{"compound": "Ga–N bond cleavage in Ga(OH)2(H2O)-NHGa(OH)2(H2O) (a cluster model of GaN) by HCl in aqueous solution", "system": "reactants plus 3 explicit H2O, preformed etchant complex conc. 1 M, incoming group attaches to the metal first", "method": "ωB97M-V/SMD//B3LYP-D4", "remark": "this method missed its lab check; the change with temperature is unreliable; the metal has fewer neighbors than in many solids, so may react far more easily than its film; the metal may hold too few waters; ωB97M-V's barriers on metals are below measured ones; forms with a further bridge, which can be much lower, were left out", "overall free-energy barrier ΔG‡ (80 °C, largest climb from the reactants or any earlier minimum) [kJ mol⁻¹]": 54.6, "lg(k/s⁻¹) per bond from Eyring theory at 80 °C and c(preassociated etchant) = 1 mol/L": 4.8}
{"compound": "reaction Ti(N(CH3)2)Cl* → Ti(N(CH3)2)* + Cl* on Al-terminated Al3Ti(110)", "method": "harmonic transition-state theory on optB88-vdW//rev-vdW-DF2", "remark": "the same calculation in rev-vdW-DF2 missed its lab check on barriers; the program warned about an electronic state", "log10 k_fwd (s⁻¹) at 200 °C": 2.8, "log10 k_fwd (s⁻¹) at 300 °C": 4.6, "log10 k_fwd (s⁻¹) at 400 °C": 5.9, "log10 of the backward rate constant in site⁻¹ s⁻¹ at 300 °C and unit coverages": 13.1}